Calculated properties

r²SCAN gives an O atom (neighbours Ga at 1.83 Å (which has 4 O), Zn at 1.99 Å (4 O), In at 2.06 Å (4 O); 2.72 Å from the defect) at an O vacancy (charge +1; the missing O was bonded to 3 In; nearest metals In at 1.9 Å, In at 2.0 Å, In at 2.6 Å, Ga at 2.9 Å and In at 3.1 Å) in low-density amorphous InGaZnO4 (5.53 g/cm³) (remark: a learned potential made the glass; this form is never the stable one in HSE06) an integrated s spin density within the atom's PAW sphere of 0.005 electrons and a np↑ − np↓ within the atomic PAW sphere of 0.079 electrons.